Calculated properties

AlNi (Pm-3m) (uniaxial tension along [100] superimposed on a constant hydrostatic tensile stress of 2 GPa, other stress components relaxed, stress and strain relative to the hydrostatic state) was studied in r²SCAN, where its separation of the neighboring nickel atoms pulled apart most under tensile loading to 12.5% strain equals 3.230 Å, its separation of the neighboring nickel atoms pulled apart most under tensile loading to 15% strain equals 3.302 Å, its separation of the neighboring nickel atoms pulled apart most under tensile loading to 17.5% strain equals 3.374 Å, its separation of the neighboring nickel atoms pulled apart most under tensile loading to 20% strain equals 3.446 Å, its separation of the neighboring nickel atoms pulled apart most under tensile loading to 22.5% strain equals 3.517 Å and its separation of the neighboring nickel atoms pulled apart most under tensile loading to 25% strain equals 3.589 Å.
NiSi (Pnma) (MnP-type, b < a < c, uniaxial strain perpendicular to (001), transverse lattice vectors fixed) was studied in r²SCAN (remark: past the first instability in r2SCAN), where its separation of the neighboring nickel atoms pulled apart most under tensile loading to 12% strain equals 3.075 Å, its separation of the neighboring nickel atoms pulled apart most under tensile loading to 15% strain equals 3.237 Å, its separation of the neighboring nickel atoms pulled apart most under tensile loading to 18% strain equals 3.426 Å, its separation of the neighboring nickel atoms pulled apart most under tensile loading to 18.8% strain equals 3.472 Å and its separation of the neighboring nickel atoms pulled apart most under tensile loading to 19.5% strain equals 3.521 Å.